DFT (LDA) gives (Be, O)-codoped zb-AlN (Be on 4.17% of cation sites, O on 4.17% of anion sites) (0 GPa, Al46Be2N46O2 quasirandom supercell, single configuration) (remark: not checked against measurements) a lattice constant a of 4.328 Å.

DFT-PBEsol predicts that the P21/c monoclinic phase of HfO2 with Sr dopants at 6.25% of cation sites and charge-neutralizing O vacancies at 3.12% of sites (0% biaxial strain relative to the polar phase's (111) plane, lowest-energy orientation for this phase, one Hf30Sr2O62 SQS cell) (remark: not checked against measurements; the monoclinic phase is strongly distorted) has a calculated band gap (counting any defect levels) of 3.68 eV.

rev-vdW-DF2//r2SCAN+rVV10 gives the reaction N-H* + Zr(NEtMe)4 → N-Zr(NEtMe)3* + HNEtMe (first ligand exchange) on β-Si3N4(0001) with 6.0 surface NH2 and 6.0 surface NH species per square nanometre (1.50 nm² slab cell) (remark: not checked against measurements; includes a rearrangement after desorption) a desorption energy of the gaseous product of -0.20 eV.

DFT (r2SCAN) predicts that an As substitutional on Hf in monoclinic hafnium oxide (overall spin moment 1 μB when the defect charge is -2, 0 μB when it is -3) (remark: one charge is never the lowest (negative U); the same atoms are lower as another defect; the host also self-traps holes; such values missed their lab check) has an emission width at 0 K (hole capture at charge -3) of 0.48 eV.

DFT (r2SCAN) gives a Ga atom (bonded to 4 O; 3.17 Å from the defect) at an O vacancy (charge +2; the missing O was bonded to 1 In, 2 Ga and 1 Zn; nearest metals In at 2.2 Å, Ga at 2.2 Å, Ga at 2.4 Å, Zn at 3.1 Å and Ga at 3.2 Å) in amorphous In-Ga-Zn oxide (In:Ga:Zn = 4:2:3) (remark: such values missed their lab check; a learned potential made the glass; the structure isn't a minimum in HSE06) a quadrupole coupling C_Q of ⁷¹Ga of 29.1 MHz and a field-gradient asymmetry η of 0.59.

PBEsol ΔSCF on r2SCAN geometries gives a Ga–N defect pair (Ga_i–N_O) in beta-gallium oxide (C2/m) (charge 0, on the O site with 3 Ga at 1.84 to 1.94 Å, atom: Ga with 3 O at 1.88 to 2.15 Å, 1 N at 1.93 Å and 1 Ga at 2.23 Å, part of the defect) (remark: such values missed their lab check, which had only other elements) a core-level Ga 2p binding-energy shift (relative to the mean over Ga's sites in the perfect crystal) of -0.78 eV.

ωB97M-V//ωB97X-D3(BJ) predicts that the gas-phase ion-pair formation e⁻ + Si(SiMe3)Cl2 → Si(SiMe3)Cl⁺ + Cl⁻ + e⁻ (remark: not checked against measurements) has a thermochemical threshold energy at 0 K of 7.41 eV.

RPBE predicts that vacancy-mediated Al diffusion on the Mo sublattice in molybdenum (Mo) (path: the lowest for long-range travel) (remark: a rival form or path lies close; the same calculation in PBEsol missed its lab check) has a migration volume (positive if pressure raises the barrier) of -0.1 Å³, a slope of the migration barrier with tensile biaxial strain in the (110) plane (minimum over orientations) of -47 meV/%, a slope of the migration barrier with tensile biaxial strain in the (110) plane (maximum over orientations) of 46 meV/%, a slope of the migration barrier with tensile strain under uniaxial stress along [100] (minimum over orientations) of -19 meV/% and a slope of the migration barrier with tensile strain under uniaxial stress along [100] (maximum over orientations) of 11 meV/%.